| Formula | System | Theory | Remark | Oxygen-17 quadrupolar coupling C_Q [MHz] |
|---|---|---|---|---|
| amorphous InGaZnO4 | O atom (bonded to 2 In and 1 Ga; 3.03 Å from the defect) at interstitial H (charge -1; as H on metal; nearest metals In at 1.7 Å, Ga at 2.4 Å, In at 2.6 Å, In at 3.1 Å and In at 3.2 Å) | HSE06 on r2SCAN geometries | such values missed their lab check; a learned potential made the glass; usually not the lowest form at this charge | 3.43 |
| non-crystalline In-Zn oxide of metal composition In:Zn = 1:5 | O atom (bonded to 4 Zn at 1.93 to 2.02 Å), quenched sample no. 1, free of defects | HSE06 on r2SCAN geometries | such values missed their lab check; a learned potential made the glass | 2.16 |